- cubic BTO, neutral O monovacancy (VO), supercell of 35 atoms: DFT-PBEsol mean outward shift of the defect site's first shell of neighbours 0.235 Å, largest shift of a host atom 0.235 Å
- CuPt-ordered AlAs2Ga [#160], neutral As monovacancy (VAs) (next to 1 Al and 3 Ga), supercell of 64 atoms: DFT-PBE mean outward shift of the defect site's first shell of neighbours -0.221 Å, largest shift of a host atom 0.255 Å
- orthorhombic cadmium(II) oxide [#44], neutral Cd monovacancy (VCd), biaxial ε_∥ = -1% on (110), 32 atoms/cell: DFT-PBEsol mean outward shift of the defect site's first shell of neighbours 0.212 Å, largest shift of a host atom 0.225 Å
- monoclinic NbS8Ta3 [#12], neutral antisite Nb on the Ta sublattice (NbTa) (site 1 of 2), supercell of 24 atoms: PBE+D3(BJ) mean outward shift of the defect site's first shell of neighbours 0.008 Å, largest shift of a host atom 0.009 Å
- cubic nickel ditelluride [#205], neutral antisite Ni on the Te sublattice (NiTe), supercell of 24 atoms: DFT-PBEsol mean outward shift of the defect site's first shell of neighbours 0.045 Å, largest shift of a host atom 0.306 Å
- cubic Bi3Sr4 [#220], neutral Bi monovacancy (VBi), supercell of 28 atoms: DFT (LDA) mean outward shift of the defect site's first shell of neighbours 0.197 Å, largest shift of a host atom 0.277 Å
- orthorhombic Cd3Se2Te [#36], neutral antisite Se on the Cd sublattice (SeCd) (next to 3 Se and 1 Te), supercell of 36 atoms: DFT (r2SCAN) mean outward shift of the defect site's first shell of neighbours 0.082 Å, largest shift of a host atom 0.221 Å
- monoclinic MgNiO2 [#12], neutral O monovacancy (VO) (next to 2 Mg and 4 Ni), supercell of 24 atoms: DFT-PBE (remark: doubtful) mean outward shift of the defect site's first shell of neighbours -0.041 Å, largest shift of a host atom 0.121 Å
- Li2NiIn [F-43m], neutral Ni-on-Li antisite (next to 4 In and 4 Li), 32-atom cell: DFT-PBEsol mean outward shift of the defect site's first shell of neighbours -0.049 Å, largest shift of a host atom 0.060 Å
- rhombohedral Al4C6Hf3 [#166], neutral Hf monovacancy (VHf) (site 1 of 2), supercell of 52 atoms: DFT-PBEsol mean outward shift of the defect site's first shell of neighbours 0.082 Å, largest shift of a host atom 0.143 Å
- monoclinic Al6Cu2Mo2Ta [#8], neutral Al monovacancy (VAl) (next to 6 Al, 2 Cu, 3 Mo and 1 Ta), supercell of 33 atoms: DFT-PBE mean outward shift of the defect site's first shell of neighbours -0.059 Å, largest shift of a host atom 0.427 Å
- monoclinic Al6WZr [#12], neutral antisite Zr on the Al sublattice (ZrAl) (next to 8 Al, 3 W and 1 Zr), in-plane biaxial strain of +1%, (001)-oriented ({101} in the tetragonal setting), supercell size 24 atoms: DFT-PBEsol mean outward shift of the defect site's first shell of neighbours 0.041 Å, largest shift of a host atom 0.196 Å